rutile SnO2, clean (110) surface, ordered monolayer of the carboxylic acid C13H23F3O2 (R-COOH → RCOO* + H*, R = 12,12,12-trifluorododecyl, H* on a surface anion), 4.66 × 10¹⁴ molecules/cm², 2 per cell | r2SCAN+rVV10 on rev-vdW-DF2 geometries (remark: this kind of calculation missed its lab check; sensitive to the slab's thickness; such changes were mostly too negative; not every molecule is bonded to the surface; protons moved, so the layer isn't quite the equation's product) | change in work function on coating (the step in the vacuum level, with no band bending): -0.41 eV
unmodified AlN (10-10) surface, ordered monolayer of the phosphonic acid C2H7O3P (R-PO(OH)2 → RPO3H* + H*, R = ethyl, H* on a surface anion), 3.24 × 10¹⁴ molecules/cm², 1 per cell | rev-vdW-DF2 (remark: this kind of calculation missed its lab check; such changes were mostly too negative; protons moved, so the layer isn't quite the equation's product) | change in work function on coating (the step in the vacuum level, with no band bending): 0.68 eV
bare Pt(111), ordered monolayer of the thiol C12H23F3S (R-SH → RS* + ½ H2, R = 12,12,12-trifluorododecyl), 3.75 molecules per nm², 1 per cell | optB88-vdW on rev-vdW-DF2 geometries (remark: this kind of calculation missed its lab check; such changes were mostly too negative; noisy by about 0.05 eV) | change in work function on coating: -0.97 eV
unmodified GaN (10-10) surface, ordered monolayer of the thiol C11H25NS (R-SH → RS* + H*, R = 11-aminoundecyl, H* on a surface anion), 4.06 × 10¹⁴ molecules/cm², 2 per cell | optB88-vdW on rev-vdW-DF2 geometries (remark: this kind of calculation missed its lab check; such changes were mostly too negative) | change in work function on coating (the step in the vacuum level, with no band bending): -1.01 eV
bare Ta(110), ordered monolayer of C6H6O (R-OH → RO* + ½ H2, R = phenyl), 5.21 molecules per nm², 2 per cell | BEEF-vdW on rev-vdW-DF2 geometries (remark: this kind of calculation missed its lab check; such changes were mostly too negative) | change in work function on coating: -1.96 eV
bare CoSi2(111), ending in a Si-Co-Si trilayer, ordered monolayer of the carboxylic acid C19H38O2 (R-COOH → RCOO* + ½ H2, R = octadecyl), 4.1 molecules per nm², 2 per cell | r2SCAN+rVV10 on rev-vdW-DF2 geometries (remark: this kind of calculation missed its lab check; such changes were mostly too negative) | change in work function on coating: -2.74 eV
bare WC(0001), ending in W, ordered monolayer of the carboxylic acid C13H26O2 (R-COOH → RCOO* + ½ H2, R = dodecyl), 5.47 × 10¹⁴ molecules/cm², 2 per cell | rev-vdW-DF2 (remark: this kind of calculation missed its lab check; such changes were mostly too negative; a carboxylate has bent over, and binds through its carbon too) | change in work function on coating: -1.25 eV
bare Cu(100), ordered monolayer of the carboxylic acid C12H22O2 (R-COOH → RCOO* + ½ H2, R = undec-10-enyl), 5.26 molecules per nm², 2 per cell | r2SCAN+rVV10 on rev-vdW-DF2 geometries (remark: this kind of calculation missed its lab check; such changes were mostly too negative) | change in work function on coating: -0.59 eV
clean Mo(110), ordered monolayer of the thiol C6HF5S (R-SH → RS* + ½ H2, R = pentafluorophenyl), 4.09 × 10¹⁴ molecules/cm², 2 per cell | rev-vdW-DF2 (remark: this kind of calculation missed its lab check; such changes were mostly too negative) | change in work function on coating: 0.21 eV
clean Al(111), ordered monolayer of the phosphonic acid C11H25O4P (R-PO(OH)2 → RPO3H* + ½ H2, R = 11-hydroxyundecyl), 3.63 × 10¹⁴ molecules/cm², 1 per cell | optB88-vdW on rev-vdW-DF2 geometries (remark: this kind of calculation missed its lab check; such changes were mostly too negative; noisy by about 0.05 eV; a thicker slab binds a little more weakly) | change in work function on coating: -0.80 eV
clean Rh(111), ordered monolayer of the phosphonic acid C10H6F17O3P (R-PO(OH)2 → RPO3H* + ½ H2, R = 1H,1H,2H,2H-perfluorodecyl), 2.3 × 10¹⁴ molecules/cm², 1 per cell | rev-vdW-DF2 (remark: this kind of calculation missed its lab check; such changes were mostly too negative) | change in work function on coating: -0.52 eV
bare Ni(111), ordered monolayer of the phosphonic acid C18H39O3P (R-PO(OH)2 → RPO3H* + ½ H2, R = octadecyl), 3.85 molecules per nm², 1 per cell | BEEF-vdW on rev-vdW-DF2 geometries (remark: this kind of calculation missed its lab check; such changes were mostly too negative) | change in work function on coating: -0.98 eV
unmodified NiAl (110) surface, ordered monolayer of the amine C4H11N (R-NH2 → RNH2*, R = butyl), 4.33 × 10¹⁴ molecules/cm², 1 per cell | optB88-vdW on rev-vdW-DF2 geometries (remark: this kind of calculation missed its lab check; such changes were mostly too negative; noisy by about 0.05 eV) | change in work function on coating: -2.88 eV
unmodified RuAl (110) surface, ordered monolayer of the phosphonic acid C11H23O3P (R-PO(OH)2 → RPO3H* + ½ H2, R = undec-10-enyl), 3.19 × 10¹⁴ molecules/cm², 2 per cell | optB88-vdW on rev-vdW-DF2 geometries (remark: this kind of calculation missed its lab check; r2SCAN+rVV10's magnetism here may be an artefact; such changes were mostly too negative; noisy by about 0.05 eV) | change in work function on coating: -1.22 eV
bare Ru(0001), ordered monolayer of the phosphonic acid C10H6F17O3P (R-PO(OH)2 → RPO3H* + ½ H2, R = 1H,1H,2H,2H-perfluorodecyl), 2.65 molecules per nm², 1 per cell | r2SCAN+rVV10 on rev-vdW-DF2 geometries (remark: this kind of calculation missed its lab check; such changes were mostly too negative) | change in work function on coating: -1.40 eV
bare hexagonal La2O3(0001), ordered monolayer of the sulfonic acid C12H26O3S (R-SO3H → RSO3* + H*, R = dodecyl, H* on a surface anion), 4.99 molecules per nm², 2 per cell | rev-vdW-DF2 (remark: this kind of calculation missed its lab check; such changes were mostly too negative; includes a rearrangement of the surface) | change in work function on coating (the step in the vacuum level, with no band bending): -1.27 eV
bare MgO(100), ordered monolayer of the alcohol C12H26O (R-OH → RO* + H*, R = dodecyl, H* on a surface anion), 3.79 molecules per nm², 1 per cell | optB88-vdW on rev-vdW-DF2 geometries (remark: this kind of calculation missed its lab check; such changes were mostly too negative; protons moved, so the layer isn't quite the equation's product) | change in work function on coating (the step in the vacuum level, with no band bending): -0.51 eV
unmodified TiN (100) surface, ordered monolayer of the alkyne C12H5F17 (R-C≡CH → RCC* + ½ H2, R = 1H,1H,2H,2H-perfluorodecyl), 3.74 × 10¹⁴ molecules/cm², 2 per cell | optB88-vdW on rev-vdW-DF2 geometries (remark: this kind of calculation missed its lab check; such changes were mostly too negative; noisy by about 0.05 eV) | change in work function on coating: 2.52 eV
clean Ag(111), ordered monolayer of the carboxylic acid C11H5F17O2 (R-COOH → RCOO* + ½ H2, R = 1H,1H,2H,2H-perfluorodecyl), 2.32 × 10¹⁴ molecules/cm², 1 per cell | rev-vdW-DF2 (remark: this kind of calculation missed its lab check; such changes were mostly too negative) | change in work function on coating: 0.60 eV
rutile TiO2, clean (110) surface, ordered monolayer of the phosphonic acid C10H6F17O3P (R-PO(OH)2 → RPO3H* + H*, R = 1H,1H,2H,2H-perfluorodecyl, H* on a surface anion), 3.49 × 10¹⁴ molecules/cm², 2 per cell | rev-vdW-DF2 (remark: this kind of calculation missed its lab check; sensitive to the slab's thickness; such changes were mostly too negative) | change in work function on coating (the step in the vacuum level, with no band bending): 0.78 eV
clean monoclinic HfO2(-111), ordered monolayer of the phosphonic acid C7H9O3P (R-PO(OH)2 → RPO3H* + H*, R = benzyl, H* on a surface anion), 4.58 × 10¹⁴ molecules/cm², 2 per cell | r2SCAN+rVV10 on rev-vdW-DF2 geometries (remark: this kind of calculation missed its lab check; such changes were mostly too negative; a proton has passed between the heads, so the equation gives their average form) | change in work function on coating (the step in the vacuum level, with no band bending): -1.13 eV
rutile GeO2, clean (110) surface, ordered monolayer of the thiol C10H5F17S (R-SH → RS* + H*, R = 1H,1H,2H,2H-perfluorodecyl, H* on a surface anion), 2.8 × 10¹⁴ molecules/cm², 1 per cell | BEEF-vdW on rev-vdW-DF2 geometries (remark: this kind of calculation missed its lab check; sensitive to the slab's thickness; such changes were mostly too negative) | change in work function on coating (the step in the vacuum level, with no band bending): -0.69 eV
clean wurtzite ZnO(10-10), ordered monolayer of the carboxylic acid C8H8O2 (R-COOH → RCOO* + H*, R = benzyl, H* on a surface anion), 2.39 × 10¹⁴ molecules/cm², 2 per cell | BEEF-vdW on rev-vdW-DF2 geometries (remark: this kind of calculation missed its lab check; such changes were mostly too negative) | change in work function on coating (the step in the vacuum level, with no band bending): -1.06 eV
clean Ir(111), ordered monolayer of the phosphonic acid C18H39O3P (R-PO(OH)2 → RPO3* + H2, R = octadecyl), 5.24 × 10¹⁴ molecules/cm², 1 per cell | BEEF-vdW on rev-vdW-DF2 geometries (remark: this kind of calculation missed its lab check; such changes were mostly too negative) | change in work function on coating: -1.82 eV